{"compound": "Co3NiSi4", "space_group": "R3", "system": "+2% biaxial strain in the (11-20) plane", "method": "PET-OMAD-S (machine-learned potential)", "strain energy per atom [meV atom⁻¹]": 10.28, "mean in-plane stress σ∥ (positive = tensile) [GPa]": 7.518}
{"compound": "SnSi3CGe3", "space_group": "Cm", "system": "+2.4% uniaxial strain along [001], other dimensions held", "method": "PET-MAD-S 1.6 (machine-learned potential)", "strain energy per atom [meV atom⁻¹]": 5.961, "uniaxial normal stress (compression negative) [GPa]": 3.934}
{"compound": "ScMnCo", "space_group": "Amm2", "system": "-1% biaxial strain in the (100) plane", "method": "MACE-MPA-0 (machine-learned potential)", "strain energy per atom [meV atom⁻¹]": 2.312, "mean in-plane stress σ∥ (positive = tensile) [GPa]": -2.724}
{"compound": "GaAl6As6Sb", "space_group": "R3m", "system": "-1.5% biaxial strain in the (0001) plane", "method": "PET-OMat-S+D3(BJ) (machine-learned potential)", "strain energy per atom [meV atom⁻¹]": 4.984, "mean in-plane stress σ∥ (positive = tensile) [GPa]": -2.279}
{"compound": "SnSi2O6", "space_group": "C2", "system": "-2.25% biaxial strain in the (001) plane", "method": "DFT (PBEsol)", "strain energy per atom [meV atom⁻¹]": 3.298, "mean in-plane stress σ∥ (positive = tensile) [GPa]": -1.412}
{"compound": "SrPbZr2O6", "space_group": "Pmm2", "system": "-1.2% uniaxial strain along [010]", "method": "MACE-MPA-0+D3(BJ) (machine-learned potential)", "strain energy per atom [meV atom⁻¹]": 1.299, "uniaxial normal stress (compression negative) [GPa]": -2.319}
{"compound": "Mo2Ga5", "space_group": "P4/mbm", "system": "+1.8% shear strain between [100] and [001]", "method": "SevenNet-0 (machine-learned potential)", "strain energy per atom [meV atom⁻¹]": -9.556, "τ [GPa]": -0.214}
{"compound": "MnCoNi2", "space_group": "Pmmm", "system": "+0.75% uniaxial strain along [010]", "method": "MEAM (force field)", "strain energy per atom [meV atom⁻¹]": 0.266, "uniaxial normal stress (compression negative) [GPa]": 1.015}